compound & space group & system & theory & remark & result & lab value \\
\hline
Rb2O8IBr & I-4m2 & - & DFT (LDA) & - & electron band mass 0.46 m_0 & - \\
Be4CdS3Te2 & Imm2 & - & PET-OMAD-S (machine-learned potential) & - & average volume per atom 19.0 A^3/atom & - \\
Tl4Se5Te & I4/m & under an applied pressure of 2 GPa & DFT-r2SCAN & - & unit-cell parameter a 9.551 Å; c lattice constant 5.885 Å; mass density 8.289 g/cm³; average nearest-neighbour interatomic distance 2.894 Å; smallest first-neighbour distance of thallium 2.953 Å; distance from Tl to its farthest first-shell neighbor 3.105 Å & - \\
Ga2In3As3Sb2 & I-4m2 & uniaxial [100] strain of -2.4%, laterally clamped & DFT-HSE06 & - & computed band-gap energy 0.25 eV & - \\
C10H9BrClNO2 & P21 & under an applied pressure of 4 GPa & HSE06+D3 & - & distance from C to its farthest first-shell neighbor 1.490 Å; relative change in volume ΔV/V0 -15.43 % & - \\
AlGa2InSb4 & Ama2 & - & DFT-r2SCAN & - & 50th-percentile optical transition energy 3.355 eV; energy relative to the I-4 ordering 9.283 meV/atom & - \\
AuSnBi & P3m1 & - & MACE-MPA-0 (machine-learned potential) & - & softest optical mode frequency at q = 0 (negative if unstable) 59.77 cm^-1 & - \\
Pb2HgSeTe2 & Imm2 & - & r²SCAN+SOC & - & computed band-gap energy 0.00 eV & - \\
2H-tungsten(IV) telluride & - & under an applied pressure of 1 GPa & r²SCAN+rVV10 & - & average volume per atom 25.2 A^3/atom & - \\
ZnRu2Mn & Fm-3m & - & DFT-r2SCAN & not the ground state; doubtful & formation energy per atom -0.06 eV atom⁻¹ & - \\
SnCo2Fe & P4/mmm & - & DFT-PBEsol & - & unit-cell parameter a 4.058 Å; c lattice constant 3.125 Å; mass density 9.435 g/cm³; average nearest-neighbour interatomic distance 2.561 Å & - \\
Fe3Pt & Pm-3n & spins up-up-down & DFT-PBEsol & - & electronic density of states near the Fermi level (within about 0.2 eV) 1.134 states/eV per atom; spin polarization near the Fermi level 2.90 %; largest single-site spin moment (m_max) 2.621 μ_B; total energy with respect to the ferromagnetically initialised state 141.9 meV per Fe atom & Fe3Pt (ordered fcc, Pm-3m): ordered moment 2.7 μB (for Fe) \\